Q: What does r2SCAN meta-GGA give for CaSSeZn in P6_3mc, No. 186?
A: The cell volume per atom is 27.0 Å^3/atom.

Task: estimate the DFT (PBEsol) result for PtRh2Sc3 in P4/mmm, No. 123 ((001) plane strained biaxially by -3%) (remark: doubtful: the k-mesh, or the interpolation on it, may be too coarse).
Answer: near-Fermi-level density of states (DOS, window half-width ≈ 0.2 eV) 0.405 states/eV per atom, strain energy per atom 19.14 meV atom⁻¹ and ⟨σ∥⟩ (tension positive) -4.172 GPa

Q: What does PET-MAD-S 1.6 (machine-learned potential) give for Cu6Ta7 in R-3m, No. 166 ((0001) plane strained biaxially by +0.5%)?
A: The strain energy per atom is 0.876 meV atom⁻¹ and the ⟨σ∥⟩ (tension positive) is 1.831 GPa.

Q: What does GLLB-SC give for CLiN in Pnma, No. 62?
A: The calculated minimum direct energy gap is 9.439 eV.